DFT results

Task: estimate the PBEsol on HSE06 geometries result for the tungsten-aluminum pair (W(Hf)–Al(Zr)) in ordered Hf0.5Zr0.5O2 (Pc) (polar orthorhombic phase, Hf and Zr in alternate (001) planes, charge -2, spin 3/2, about C1 symmetry, nucleus: W with 6 O at 2.08 to 2.24 Å, part of the defect and with the most spin) (remark: transition-metal guests' couplings missed their lab check; the orbital term is left out, and may be large; the isotropic part lacks core polarization).
Answer: b(¹⁸³W) (hyperfine tensor with A∥ = a + 2b) -2.93 MHz